Task: estimate the WC result for Hf$_3$MgO$_4$ [Pm$\bar{3}$m] (in the MgHf$_3$N$_4$ lattice).
Answer: density of states within about 0.2 eV of the Fermi energy 0.521 states/eV per atom

Task: estimate the DFT-r2SCAN result for WMoSn [I4/mmm].
Answer: density of states within about 0.2 eV of the Fermi energy 0.296 states/eV per atom

Q: What does vdW-DF-C09 give for trigonal BaSi$_2$?
A: The density of states within about 0.2 eV of the Fermi energy is 0.325 states/eV per atom and the Fermi velocity averaged over the Fermi surface is 5.831 10⁵ m/s.

Q: What does WC give for IrZn$_3$ [I4/mmm] (in the Zn$_3$Al lattice)?
A: The density of states within about 0.2 eV of the Fermi energy is 0.396 states/eV per atom and the Fermi velocity averaged over the Fermi surface is 6.604 10⁵ m/s.

Task: estimate the r2SCAN+SOC result for Zn$_2$Ni$_2$NbTi [P$\bar{3}$m1] (under 10 GPa).
Answer: density of states within about 0.2 eV of the Fermi energy 0.381 states/eV per atom

Task: estimate the DFT-HSE06 result for ZrTiSi [P-62m].
Answer: density of states within about 0.2 eV of the Fermi energy 0.406 states/eV per atom

Q: What does r2SCAN+SOC give for SnZnCu$_2$SeTe$_3$ [Cm] (+2% isotropic strain within the (001) plane)?
A: The density of states within about 0.2 eV of the Fermi energy is 0.052 states/eV per atom.

Q: What does TPSS give for BaLaNi2P2 [P-3m1]?
A: The density of states within about 0.2 eV of the Fermi energy is 0.400 states/eV per atom.

Task: estimate the DFT-r2SCAN result for B11 TiAu [P4/nmm].
Answer: density of states within about 0.2 eV of the Fermi energy 0.497 states/eV per atom, Fermi velocity averaged over the Fermi surface 4.335 10⁵ m/s, Voigt–Reuss–Hill shear modulus 67.54 GPa, polycrystalline Young's modulus (Hill) 177.0 GPa, Voigt-Reuss-Hill Poisson ratio ν$_{VRH}$ 0.310 and polycrystalline longitudinal sound velocity 4.514 km s⁻¹

Q: What does DFT-PBEsol give for CaRh2GeP [I4mm]?
A: The density of states within about 0.2 eV of the Fermi energy is 0.509 states/eV per atom, the Voigt–Reuss–Hill shear modulus is 68.13 GPa, the polycrystalline Young's modulus (Hill) is 173.8 GPa, the single-crystal elastic constant C11 is 218.5 GPa, the single-crystal elastic constant C12 is 87.12 GPa and the single-crystal elastic constant C13 is 92.33 GPa.

Task: estimate the AM05 result for MoTiC [R$\bar{3}$m].
Answer: density of states within about 0.2 eV of the Fermi energy 0.868 states/eV per atom

Q: What does DFT-PBEsol give for PdSrSb [P6$_3$/mmc]?
A: The density of states within about 0.2 eV of the Fermi energy is 0.830 states/eV per atom, the Voigt–Reuss–Hill shear modulus is 25.30 GPa, the polycrystalline Young's modulus (Hill) is 66.67 GPa, the single-crystal elastic constant C11 is 127.5 GPa, the single-crystal elastic constant C12 is 81.86 GPa and the single-crystal elastic constant C13 is 31.62 GPa.

Task: estimate the DFT-r2SCAN result for SrPtZn [P4/nmm].
Answer: density of states within about 0.2 eV of the Fermi energy 0.292 states/eV per atom, direction-averaged ω$_p$ 3.332 eV, Drude plasma frequency for light polarized in the basal plane 3.855 eV, free-carrier plasma energy in the c direction 1.894 eV, direction-averaged ρλ 30.83 10⁻¹⁶ Ω m² and resistivity–mean free path product in the basal plane 23.79 10⁻¹⁶ Ω m²

Task: estimate the optB88-vdW result for B19 IrMo [Pmma].
Answer: density of states within about 0.2 eV of the Fermi energy 0.705 states/eV per atom and Fermi velocity averaged over the Fermi surface 5.345 10⁵ m/s

Q: What does mBEEF give for Ru$_2$WNbTa$_2$ [Cmmm] (under 20 GPa)?
A: The density of states within about 0.2 eV of the Fermi energy is 0.595 states/eV per atom.

Q: What does DFT-PBEsol give for Al$_2$B$_2$P$_3$As [P3m1]?
A: The density of states within about 0.2 eV of the Fermi energy is 0.086 states/eV per atom, the Voigt–Reuss–Hill shear modulus is 54.02 GPa, the polycrystalline Young's modulus (Hill) is 137.7 GPa, the single-crystal elastic constant C11 is 166.8 GPa, the single-crystal elastic constant C12 is 61.02 GPa and the single-crystal elastic constant C13 is 47.05 GPa.